InAlI4 (space group No. 88), temperature: 300, bands: hse06, carriers: holes, doping: 19; r²SCAN's bands fitted to HSE06's (with spin-orbit coupling); band gap of the bands used, in HSE06 with spin-orbit coupling: 2.96 eV
BaPdS2 (space group No. 63); r²SCAN (remark: without LO-TO splitting); highest zone-center phonon frequency: 337 cm⁻¹